formula; case; theory; remark; result
argutite (germania); C interstitial migration, path: the lowest for long-range travel along one line, charge +4; HSE06; not checked against measurements; "lowest principal value of the elastic dipole difference, saddle point minus orientation-averaged ground state (positive = expansive) -12.9 eV; intermediate principal component of the activation elastic dipole, saddle point minus orientation-averaged ground state (positive if it expands the crystal) 7.9 eV; maximum eigenvalue of the elastic dipole difference P_saddle − ⟨Pgs⟩, with ⟨ ⟩ the average over orientations (positive = expansive) 17.2 eV"
amorphous InGaZnO4 of low density (5.24 g/cm³); O atom (bonded to 2 In and 1 Ga at 1.82 to 2.24 Å), defect-free, quenched sample 4; LAK on r2SCAN geometries; "such values missed their lab check; a learned potential made the glass"; oxygen-17 quadrupolar coupling C_Q 4.83 MHz
amorphous indium gallium zinc oxide with an atomic ratio of In:Ga:Zn = 5:1:3; "O atom (neighbours Ga at 1.86 Å (which has 5 O), Zn at 2.01 Å (4 O), In at 2.19 Å (6 O), In at 2.52 Å (6 O); 2.33 Å from the defect) at interstitial H (charge 0; as H on metal; nearest metals Zn at 1.8 Å, In at 2.0 Å, In at 2.7 Å, Zn at 2.9 Å and Zn at 3.6 Å)"; HSE06 on r2SCAN geometries; "a learned potential made the glass; the structure isn't a minimum in HSE06; this form is never the stable one in HSE06"; "¹⁷O a_iso -28.9 MHz; oxygen-17 principal hyperfine parameter A of smallest magnitude -12.3 MHz; ¹⁷O HFC tensor principal value of intermediate magnitude -12.5 MHz; largest-magnitude principal value of the ¹⁷O hyperfine tensor -61.8 MHz"
wurtzite aluminum nitride; Al-site Pb, charge state -1, free-carrier scattering neglected, defect concentration 1 × 10²⁰ cm⁻³, directionally averaged; HSE06 (partly with r2SCAN force constants) + T-matrix and Boltzmann transport; "the same calculation in r2SCAN missed its lab check on dopants that give free carriers; the defect's scattering is probably a little low"; "lattice thermal conductivity (T = 300 K, boundary mean free path Λb = 20 nm) 26.7 W/mK; lattice thermal conductivity (T = 300 K, boundary mean free path Λb = 100 nm) 51.0 W/mK; lattice thermal conductivity (T = 300 K, boundary mean free path Λb = 1000 nm) 70.0 W/mK"